DFT results

According to HSE06-D3(BJ)//r²SCAN+rVV10, bis(ethylcyclopentadienyl)ruthenium adsorbed on a full inhibitor layer of (dimethylamino)trimethylsilane (bound by SiMe3(NMe2) → SiC3H9* + C2H6N*; 0.8 per nm²) on pristine amorphous HfO₂ (cell footprint 1.19 nm²) (remark: not checked against measurements; one patch of a glass that a learned potential made) has a molecular adsorption energy (negative if bound) of -1.35 eV.